Calculated properties

Compound; Case; Functional; Interatomic distance R(H-N) of the cleaving bond [Å]; Mayer bond order (MBO) of the H–N bond being broken; Length of the developing molybdenum–hydrogen bond [Å]; BO_Mayer(Mo–H) of the forming bond; Length of the developing molybdenum–nitrogen bond [Å]; BO_Mayer(Mo–N) of the forming bond
transition state of the gas-phase reaction MoCp2 + Si(NH2)(OSiH3)3 → MoH(NHSi(OSiH3)3)Cp2; "singlet path; second reactant: a molecular model of an amino group on oxide; surface modeled: silicon oxynitride"; ωB97X-D3(BJ); 1.35; 0.35; 1.75; 0.52; 2.24; 0.37